Relaxed structures from a DFT study of the reaction Al(N(CH3)2)3* → Al(N(CH3)2)2* + N(CH3)2* on Al-terminated RuAl(100) precovered with 16.1 O per nm²

They can include metastable forms and reference structures, such as a clean host or a free molecule. Learned potentials proposed many of the starting structures, and made any amorphous part.

A slab (Al72O26Ru54), relaxed in rev-vdW-DF2 with the first 72 atoms held:
152
Lattice="12.6974 0 0 0 12.6974 0 0 0 30" pbc="T T F"
Al 0 0 6
Al 4.233 0 6
Al 8.465 0 6
Al 2.116 2.116 6
Al 6.349 2.116 6
Al 10.581 2.116 6
Al 0 4.233 6
Al 4.233 4.233 6
Al 8.465 4.233 6
Al 2.116 6.349 6
Al 6.349 6.349 6
Al 10.581 6.349 6
Al 0 8.465 6
Al 4.233 8.465 6
Al 8.465 8.465 6
Al 2.116 10.581 6
Al 6.349 10.581 6
Al 10.581 10.581 6
Ru 2.116 0 7.496
Ru 6.349 0 7.496
Ru 10.581 0 7.496
Ru 0 2.116 7.496
Ru 4.233 2.116 7.496
Ru 8.465 2.116 7.496
Ru 2.116 4.233 7.496
Ru 6.349 4.233 7.496
Ru 10.581 4.233 7.496
Ru 0 6.349 7.496
Ru 4.233 6.349 7.496
Ru 8.465 6.349 7.496
Ru 2.116 8.465 7.496
Ru 6.349 8.465 7.496
Ru 10.581 8.465 7.496
Ru 0 10.581 7.496
Ru 4.233 10.581 7.496
Ru 8.465 10.581 7.496
Al 0 0 8.993
Al 4.233 0 8.993
Al 8.465 0 8.993
Al 2.116 2.116 8.993
Al 6.349 2.116 8.993
Al 10.581 2.116 8.993
Al 0 4.233 8.993
Al 4.233 4.233 8.993
Al 8.465 4.233 8.993
Al 2.116 6.349 8.993
Al 6.349 6.349 8.993
Al 10.581 6.349 8.993
Al 0 8.465 8.993
Al 4.233 8.465 8.993
Al 8.465 8.465 8.993
Al 2.116 10.581 8.993
Al 6.349 10.581 8.993
Al 10.581 10.581 8.993
Ru 2.116 0 10.489
Ru 6.349 0 10.489
Ru 10.581 0 10.489
Ru 0 2.116 10.489
Ru 4.233 2.116 10.489
Ru 8.465 2.116 10.489
Ru 2.116 4.233 10.489
Ru 6.349 4.233 10.489
Ru 10.581 4.233 10.489
Ru 0 6.349 10.489
Ru 4.233 6.349 10.489
Ru 8.465 6.349 10.489
Ru 2.116 8.465 10.489
Ru 6.349 8.465 10.489
Ru 10.581 8.465 10.489
Ru 0 10.581 10.489
Ru 4.233 10.581 10.489
Ru 8.465 10.581 10.489
Al 8.473 8.535 11.834
Al 6.323 2.147 11.896
Al 0.057 4.206 11.93
Al 6.328 6.296 11.897
Al 10.539 6.361 11.943
Al 4.208 8.498 11.918
Al 8.515 12.615 11.922
Al 0.003 0 11.972
Al 10.622 2.097 11.973
Al 2.163 2.155 11.954
Al 4.229 4.258 11.985
Al 8.493 4.296 11.993
Al 2.144 6.337 11.975
Al 12.669 8.464 11.999
Al 6.328 10.55 12.019
Al 10.54 10.533 11.963
Al 2.039 10.625 11.966
Al 4.247 12.674 11.996
Ru 2.12 0.087 13.405
Ru 6.511 0.106 13.417
Ru 8.399 2.014 13.356
Ru 0.096 2.124 13.416
Ru 4.296 2.161 13.397
Ru 6.419 4.219 13.406
Ru 10.657 4.274 13.386
Ru 12.693 6.302 13.433
Ru 4.258 6.447 13.448
Ru 10.416 8.363 13.435
Ru 12.57 10.555 13.415
Ru 10.567 12.639 13.388
Ru 2.122 4.263 13.462
Ru 8.261 6.673 13.517
Ru 6.44 8.323 13.543
Ru 2.111 8.539 13.534
Ru 4.057 10.483 13.504
Ru 8.415 10.511 13.454
O 4.956 7.794 14.723
O 11.65 5.249 14.913
Al 4.237 0.297 15.028
Al 10.831 1.835 14.992
O 9.565 3.087 14.99
O 1.099 7.319 15.001
O 2.744 9.89 14.953
O 5.393 11.641 14.972
Al 8.484 4.528 15.062
Al 12.37 8.454 15.076
Al 6.419 2.193 15.216
Al 8.615 12.466 15.257
Al 1.531 11.171 15.416
Al 6.44 10.219 15.5
O 1.66 4.653 15.585
Al 5.571 5.247 15.624
O 0.036 10.129 15.619
O 2.614 12.628 15.628
O 10.363 0.204 15.741
O 4.657 1.967 15.711
O 6.843 3.905 15.729
Al 2.647 6.199 15.677
O 8.212 10.723 15.732
O 12.361 2.441 15.782
O 7.443 0.922 15.868
Al 3.196 3.269 15.862
Al 1.153 1.206 16.002
O 10.92 7.903 16.008
Al 0.012 4.226 16.109
O 4.04 4.749 16.248
Al 7.848 6.995 16.24
Al 11.557 11.534 16.218
O 9.078 5.626 16.392
Al 10.814 6.113 16.379
Al 9.509 9.405 16.479
O 0.366 12.391 16.465
Al 4.878 7.935 16.56
O 6.171 6.562 16.663
O 2.112 2.351 16.827
O 3.29 7.324 16.819
O 5.607 9.468 16.791
O 8.417 8.305 17.144
O 10.546 10.559 17.161
O 11.912 5.158 17.344
